{"compound": "amorphous SiO2 slab terminated with OH at an areal density of 4.1 nm⁻²", "system": "etch step (*O)2SiCl2 + HCl(g) + H2O(g) → (*O)SiCl3 + *OH + H2O(g) (HCl breaking the Si-O back bond, with H2O as the proton's relay; once the site has reacted with 1 HCl), at the Si that starts bonded to O at 1.60, O at 1.61, Cl at 2.02 and Cl at 2.04 Å, whose 1.61 Å bond breaks, 1.45 nm² cell", "method": "rev-vdW-DF2//r2SCAN+rVV10", "remark": "not checked against measurements; a proton is already shared or passed in the adsorbed state; one patch of a glass that a learned potential made; one site of one small amorphous model; the surface is metastable, as it has a lower form", "co-adsorption energy of both molecules before reaction (negative if bound) [eV]": -1.22}